Compound, Space group, Theory, Result
Mg2PtAu, P4/mmm, r2SCAN meta-GGA, average net Bader charge per Mg atom 1.62 e; average net Bader charge per Pt atom -1.83 e; average net Bader charge per Au atom -1.42 e
actinium oxychloride, P4/nmm, r2SCAN meta-GGA, effective hole mass parallel to the ab plane 1.8 m0; m_h* (∥ c) 17 m0
HgGeBr2, R3m, r²SCAN+rVV10, formation energy -0.34 eV/atom
Y2ScPd9, P4/mmm, r2SCAN meta-GGA, 400–700 nm absorption cross section per volume of a sphere in water in the small-particle limit 8.1 μm²/μm³; 700–1350 nm absorption cross section per volume of a sphere in water in the small-particle limit 5.5 μm²/μm³
Hf2Ni2InSb, I-42d, r2SCAN meta-GGA, mean Bader basin volume V_Bader of Hf 15.2 Å3; mean Bader basin volume V_Bader of Ni 17.0 Å3; mean Bader basin volume V_Bader of In 22.4 Å3; mean Bader basin volume V_Bader of Sb 25.3 Å3
La2Rh2Cu, C2/c, r2SCAN meta-GGA, La 5d projected DOS at the Fermi level (states/eV per La atom) 0.69; La 4f projected DOS at the Fermi level (states/eV per La atom) 0.059; Rh 4d projected DOS at the Fermi level (states/eV per Rh atom) 0.30; Cu 3d projected DOS at the Fermi level (states/eV per Cu atom) 0.13
Y2Ru2Zn2C, C2/m, r2SCAN meta-GGA, principal EFG component V_zz at the Zn site -3.59 ×10²¹ V/m²; electric field gradient asymmetry η at the zinc nucleus 0.28; absolute value of eQV_zz/h at the zinc nucleus 10.6 MHz; highest nuclear quadrupole resonance frequency of zinc 3.13 MHz; principal EFG component V_zz at the C site -2.93 ×10²¹ V/m²; electric field gradient asymmetry η at the carbon nucleus 0.37
TlFeTeO6, P-31c, r²SCAN+U, m_e* (∥ ab) 0.27 m0; electron m* (∥ c) 0.24 m0
ThHg2Cd, Fm-3m, r2SCAN meta-GGA, mean Bader basin volume V_Bader of Th 23.3 Å3; mean Bader basin volume V_Bader of Hg 26.6 Å3; mean Bader basin volume V_Bader of Cd 21.6 Å3
Zr6TiAs2, P-62m, r2SCAN meta-GGA, mean Bader basin volume V_Bader of Zr 18.5 Å3; mean Bader basin volume V_Bader of Ti 20.8 Å3; mean Bader basin volume V_Bader of As 26.3 Å3
Fr3GaO3, C2/m, HSE06 hybrid DFT, calculated VBM–CBM gap 3.54 eV
Rh3Ga, Pmmn, r2SCAN meta-GGA, Rh 4d projected DOS at the Fermi level (states/eV per Rh atom) 0.97; Ga 4s projected DOS at the Fermi level (states/eV per Ga atom) 0.032; Ga 4p projected DOS at the Fermi level (states/eV per Ga atom) 0.14
SrNi, Cmcm, r2SCAN meta-GGA, net magnetic moment μ 0.00 μ_B/atom
CaCoZnP, P4/nmm, r2SCAN meta-GGA, net magnetic moment μ 0.12 μ_B/atom
RhIrBi6, C2/m, r²SCAN+rVV10, principal EFG component V_zz at the Rh site -0.66 ×10²¹ V/m²; electric field gradient asymmetry η at the rhodium nucleus 0.19
Rh3Bi2Se2, C2/m, r2SCAN meta-GGA, mean Bader basin volume V_Bader of Rh 17.4 Å3; mean Bader basin volume V_Bader of Bi 24.5 Å3; mean Bader basin volume V_Bader of Se 23.8 Å3
C14H32Gd2O28, P-1, r²SCAN+rVV10, principal EFG component V_zz at the Gd site -8.44 ×10²¹ V/m²; electric field gradient asymmetry η at the gadolinium nucleus 0.39; absolute value of eQV_zz/h at the gadolinium nucleus 259 MHz; highest nuclear quadrupole resonance frequency of gadolinium 133 MHz
NaVF3, Pnma, r²SCAN+U shifted to the HSE06 gap, n(0) 1.48; electronic part of the relative permittivity (ε_el) 2.18; index of refraction n for 589 nm light 1.49; optical birefringence (λ → ∞) 0.002; Δn(589 nm) 0.002; Abbe number (ν_d) 67
Pd3Cu2Au3, Immm, r2SCAN meta-GGA, reflectivity for light of wavelength 450 nm 54 %; reflectivity for light of wavelength 550 nm 58 %; reflectivity for light of wavelength 633 nm 62 %; reflectivity for light of wavelength 650 nm 62 %
Li2MgPb, Fm-3m, r2SCAN meta-GGA, plasma energy ħω_p 5.00 eV; root-mean-square Fermi velocity 9.32 ×10⁵ m/s; product of electrical resistivity ρ and carrier mean free path λ 18.9 ×10⁻¹⁶ Ω m²
TiGeTe, P4/nmm, r²SCAN+rVV10, Ti 3d projected DOS at the Fermi level (states/eV per Ti atom) 0.52; Ge 4s projected DOS at the Fermi level (states/eV per Ge atom) 0.019; Ge 4p projected DOS at the Fermi level (states/eV per Ge atom) 0.099; Te 5s projected DOS at the Fermi level (states/eV per Te atom) 0.006; Te 5p projected DOS at the Fermi level (states/eV per Te atom) 0.085
Rb3BaBi(P2O7)2, P21, r2SCAN meta-GGA, shear modulus 17.0 GPa; modulus of elasticity in tension 44.0 GPa; Poisson's ratio 0.29; calculated density 4.08 g/cm3; bulk modulus (K) 35.2 GPa; universal anisotropy index A^U 0.18
Nd2Te5, Cmcm, r²SCAN+rVV10, imaginary part of the dielectric constant due to interband transitions at 0.5 eV 27; imaginary part of the dielectric constant due to interband transitions at 0.75 eV 12; imaginary part of the dielectric constant due to interband transitions at 1 eV 6.1; imaginary part of the dielectric constant due to interband transitions at 1.25 eV 4.1; imaginary part of the dielectric constant due to interband transitions at 1.5 eV 3.2; imaginary part of the dielectric constant due to interband transitions at 2 eV 2.7
Sr4Ag9In13, P-6m2, r2SCAN meta-GGA, mean Bader basin volume V_Bader of Sr 21.3 Å3; mean Bader basin volume V_Bader of Ag 25.0 Å3; mean Bader basin volume V_Bader of In 25.4 Å3
KTmMgBr6, P-31c, r²SCAN+rVV10, first-neighbor distance r(Mg–Br) 2.68 Å; first-neighbor distance r(Tm–Br) 2.75 Å; first-neighbor distance r(K–Br) 3.22 Å
In, P63/mmc, r2SCAN meta-GGA, "ε_1 at 633 nm -44; optical dielectric constant (imaginary part, 633 nm) 13"
La3Au2N, C2/c, r2SCAN meta-GGA, CIE 1976 lightness 67; a* coordinate in CIELAB color space 5; CIELAB yellow-blue coordinate b* 8; chroma C* 9
CaPd4Sb2, P42/mnm, r2SCAN meta-GGA, principal EFG component V_zz at the Ca site -0.91 ×10²¹ V/m²; electric field gradient asymmetry η at the calcium nucleus 0.12; absolute value of eQV_zz/h at the calcium nucleus 0.901 MHz; highest nuclear quadrupole resonance frequency of calcium 0.193 MHz; principal EFG component V_zz at the Pd site -2.66 ×10²¹ V/m²; electric field gradient asymmetry η at the palladium nucleus 0.24
CaNiSiO4·H2O, Cc, r²SCAN+U, first-neighbor distance r(H–O) 0.99 Å; first-neighbor distance r(Si–O) 1.62 Å; first-neighbor distance r(Ni–O) 1.95 Å; first-neighbor distance r(Ca–O) 2.34 Å
vanadium antimonate, Pnna, r²SCAN+SOC, magnitude of the valence-band spin splitting 0.00 meV; valence-band spin-splitting coefficient α 0.00 eV Å; magnitude of the conduction-band spin splitting 0.00 meV; spin-splitting parameter α of the conduction band 0.00 eV Å
LaAg3In2, Cmmm, r2SCAN meta-GGA, number of 5d electrons per lanthanum atom in filled states 2.2; La 5d-band center vs. E_F (occupied states) -1.94 eV; number of 4f electrons per lanthanum atom in filled states 0.1; La 4f-band center vs. E_F (occupied states) -1.58 eV; number of 4d electrons per silver atom in filled states 9.8; Ag 4d-band center vs. E_F (occupied states) -5.12 eV
Bi2F7, P21/m, r²SCAN+rVV10, "calculated direct gap E_g,dir with spin-orbit coupling included 2.13 eV"